We ran r²SCAN on Na3OsH7 (P4_2/mnm) and found that its average QTAIM atomic volume of Na is 9.6 Å³, its average QTAIM atomic volume of Os is 19.3 Å³ and its average QTAIM atomic volume of H is 10.1 Å³. When Ba9In3N2 (P-3m1) is calculated with r²SCAN, the average QTAIM atomic volume of Ba is 33.8 Å³, the average QTAIM atomic volume of In is 64.1 Å³ and the average QTAIM atomic volume of N is 19.2 Å³.